Computed values

InO(OH) (space group Pmn2₁) was studied in DD-r2SCANH with spin-orbit coupling, where its bandgap difference (lowest direct − fundamental, DD-r2SCANH) equals 0.00 eV.
SrGaGeH (space group P3m1) was studied in DD-r2SCANH with spin-orbit coupling, where its bandgap difference (lowest direct − fundamental, DD-r2SCANH) equals 0.21 eV.
Within DD-r2SCANH with spin-orbit coupling, BaLa₂ZnO₅ (space group I4/mcm) is found to have a bandgap difference (lowest direct − fundamental, DD-r2SCANH) of 0.34 eV.
Within DD-r2SCANH with spin-orbit coupling, Cs₂CuNbTe₄ (space group Fddd) is found to have a bandgap difference (lowest direct − fundamental, DD-r2SCANH) of 0.22 eV.
Within DD-r2SCANH with spin-orbit coupling, Cs2HgI2F2 (space group I4/mmm) is found to have a bandgap difference (lowest direct − fundamental, DD-r2SCANH) of 0.14 eV.
NaZrMnH₆ (space group P3m1) was studied in DD-r2SCANH with spin-orbit coupling, where its bandgap difference (lowest direct − fundamental, DD-r2SCANH) equals 0.12 eV.
Within DD-r2SCANH with spin-orbit coupling, Ca2MgWO6 (space group R3) is found to have a bandgap difference (lowest direct − fundamental, DD-r2SCANH) of 0.05 eV.
Within DD-r2SCANH with spin-orbit coupling, tetragonal ZrOS is found to have a bandgap difference (lowest direct − fundamental, DD-r2SCANH) of 0.00 eV.
Within DD-r2SCANH with spin-orbit coupling, LuCuSnS₃ (space group Cmcm) is found to have a bandgap difference (lowest direct − fundamental, DD-r2SCANH) of 0.62 eV.
Within DD-r2SCANH, Mg2Si (space group Fm-3m) is found to have a bandgap difference (lowest direct − fundamental, DD-r2SCANH) of 2.09 eV.
Ba2ScHO3 (space group P4/nmm) was studied in DD-r2SCANH with spin-orbit coupling, where its bandgap difference (lowest direct − fundamental, DD-r2SCANH) equals 0.17 eV.
Rb₃MoO₄F (space group R3m) was studied in DD-r2SCANH with spin-orbit coupling, where its bandgap difference (lowest direct − fundamental, DD-r2SCANH) equals 0.00 eV.
La₃GaO₆ (space group Cmc2₁) was studied in DD-r2SCANH with spin-orbit coupling, where its bandgap difference (lowest direct − fundamental, DD-r2SCANH) equals 0.13 eV.
Within DD-r2SCANH, K₂S₃ (space group Cmc2₁) is found to have a bandgap difference (lowest direct − fundamental, DD-r2SCANH) of 0.05 eV.
Within DD-r2SCANH with spin-orbit coupling, Cs₂Nb₂OSe₅ (space group P2₁) is found to have a bandgap difference (lowest direct − fundamental, DD-r2SCANH) of 0.15 eV.
Cs₂WO₄ (space group Pnma) was studied in DD-r2SCANH with spin-orbit coupling, where its bandgap difference (lowest direct − fundamental, DD-r2SCANH) equals 0.00 eV.
Within DD-r2SCANH with spin-orbit coupling, cubic pyrochlore Y₂Ge₂O₇ is found to have a bandgap difference (lowest direct − fundamental, DD-r2SCANH) of 0.09 eV.
Within DD-r2SCANH with spin-orbit coupling, CsAg₂PS₄ (space group C2/c) is found to have a bandgap difference (lowest direct − fundamental, DD-r2SCANH) of 0.25 eV.
Within DD-r2SCANH with spin-orbit coupling, Cs3Rb(O2)2 (space group C2) is found to have a bandgap difference (lowest direct − fundamental, DD-r2SCANH) of 0.00 eV.
BaPbTi₂O₆ (space group Amm2) was studied in DD-r2SCANH with spin-orbit coupling, where its bandgap difference (lowest direct − fundamental, DD-r2SCANH) equals 0.23 eV.
Within DD-r2SCANH with spin-orbit coupling, SrIn₂O₄ (space group Fd-3m) is found to have a bandgap difference (lowest direct − fundamental, DD-r2SCANH) of 0.01 eV.
Within DD-r2SCANH with spin-orbit coupling, BaMg₂P₂ (space group P-3m1) is found to have a bandgap difference (lowest direct − fundamental, DD-r2SCANH) of 0.66 eV.
HP-RbB₃O₅ was studied in DD-r2SCANH with spin-orbit coupling, where its bandgap difference (lowest direct − fundamental, DD-r2SCANH) equals 0.00 eV.
Within DD-r2SCANH with spin-orbit coupling, AgScMo₂O₈ (space group P-3m1) is found to have a bandgap difference (lowest direct − fundamental, DD-r2SCANH) of 0.00 eV.
Cs₃Cu₃P₂ (space group R-3m) was studied in DD-r2SCANH with spin-orbit coupling, where its bandgap difference (lowest direct − fundamental, DD-r2SCANH) equals 0.22 eV.
Within DD-r2SCANH with spin-orbit coupling, BeRh₂O₄ (space group Fd-3m) is found to have a bandgap difference (lowest direct − fundamental, DD-r2SCANH) of 0.20 eV.
Within DD-r2SCANH with spin-orbit coupling, SrLaBr₅ (space group P2₁/c) is found to have a bandgap difference (lowest direct − fundamental, DD-r2SCANH) of 0.18 eV.
Within DD-r2SCANH with spin-orbit coupling, NiGa2Se4 (space group I4/m) is found to have a bandgap difference (lowest direct − fundamental, DD-r2SCANH) of 0.22 eV.
Within DD-r2SCANH with spin-orbit coupling, Li2ZnCl4 (space group Fd-3m) is found to have a bandgap difference (lowest direct − fundamental, DD-r2SCANH) of 0.00 eV.
Within DD-r2SCANH with spin-orbit coupling, SrSnSe₂ (space group C2/c) is found to have a bandgap difference (lowest direct − fundamental, DD-r2SCANH) of 0.02 eV.
Within DD-r2SCANH with spin-orbit coupling, ordered Ge₀.₅Si₂.₅P₂ (space group Imm2) is found to have a bandgap difference (lowest direct − fundamental, DD-r2SCANH) of 0.00 eV.
Within DD-r2SCANH, monoclinic Li₂TiO₃ is found to have a bandgap difference (lowest direct − fundamental, DD-r2SCANH) of 0.19 eV.